r2SCAN+rVV10 predicts that AlB2-type MnB2 (+3.38% shear strain between [0001] and [11-20]) has a total magnetic moment per atom of 0.0 μB per atom. Measurements on unstrained MnB2 (AlB2 type, P6/mmm) find a saturation moment per atom of 0.0833 μB (bulk magnetic measurements).
HSE12s predicts that Co3RuPd4Si4 (cobalt ruthenium palladium silicide) (I-42m, tetragonal) (remark: doubtful: the cell isn't fully relaxed) has a total magnetic moment per atom of 0.4 μB per atom.
rVV10 gives CuC2N2Se2 (P-1) (on the lattice of CuC2N2S2) a total magnetic moment per atom of 0.1 μB per atom.
r2SCAN+rVV10 predicts that MnAu intermetallic (P4/mmm, tetragonal) has a total magnetic moment per atom of 0.0 μB per atom.
rVV10 gives MnZnTe2 (P-4m2) a total magnetic moment per atom of 0.0 μB per atom.
HSE06 predicts that GeCu2O4 (Fddd, orthorhombic) (+2% biaxial strain in the (110) plane) has a total magnetic moment per atom of 0.0 μB per atom.
PBEsol+SOC predicts that Cu3FeC6N6 (P-31m, trigonal) has a total magnetic moment per atom of 0.1 μB per atom.
PBEsol+SOC predicts that Ti4NbCu3 intermetallic (P4/mmm, tetragonal) has a total magnetic moment per atom of 0.3 μB per atom.
OFR2 predicts that L12 Pd3Fe (+4.5% biaxial strain in the (110) plane, other dimensions held) has a total magnetic moment per atom of 1.1 μB per atom. When unstrained Pd3Fe (Cu3Au type (L1_2), Pm-3m) is measured, the saturation moment per atom is 0.975 μB.
mBEEF predicts that MnRuAuAl intermetallic (F-43m, cubic) has a total magnetic moment per atom of 1.2 μB per atom.
PBEsol+SOC gives ZrNb2MoS8 (P3m1) a total magnetic moment per atom of 0.0 μB per atom.
HISS gives Co2YSiSb (I4mm, tetragonal) a total magnetic moment per atom of 0.7 μB per atom.
PBEsol predicts that Sr2CoAuO (strontium cobalt gold oxide) (P4/mmm, tetragonal) has a total magnetic moment per atom of 0.2 μB per atom.
PBEsol gives Cu2Sb-type AlMnGe (+1% uniaxial strain along [001]) a total magnetic moment per atom of 0.6 μB per atom. Measurements on unstrained AlMnGe (Cu2Sb type, P4/nmm) find a saturation moment per atom of 0.567 μB (spontaneous moment).
vdW-DF-C09 gives CoAgCu3 intermetallic (R3m, rhombohedral) a total magnetic moment per atom of 0.3 μB per atom.
LDA (VWN) gives ZrTaFe2 intermetallic (P4/mmm, tetragonal) (on the lattice of ZrTaRu2) a total magnetic moment per atom of 0.3 μB per atom.
PBEsol+SOC predicts that Co3AlNi2 intermetallic (P3m1, trigonal) has a total magnetic moment per atom of 0.8 μB per atom.
PBEsol predicts that anti-ThCr2Si2-type BiEr2O2 has a total magnetic moment per atom of 1.1 μB per atom.
LDA predicts that Hf2VW intermetallic (Fm-3m, cubic) has a total magnetic moment per atom of 0.4 μB per atom.
HSE06 predicts that cubic ZrMnF6 has a total magnetic moment per atom of 0.6 μB per atom.
HSE06 gives ErMnNi4 intermetallic (F-43m, cubic) a total magnetic moment per atom of 1.5 μB per atom.
HSE06 gives ReAg8 (I4/mmm) a total magnetic moment per atom of 0.4 μB per atom.
TM predicts that Mn3SnGe2 (manganese tin germanide) (P6/mmm, hexagonal) has a total magnetic moment per atom of 1.0 μB per atom.
r2SCAN+SOC gives VAu intermetallic (P4/nmm, tetragonal) (on the lattice of TiAu) a total magnetic moment per atom of 0.5 μB per atom.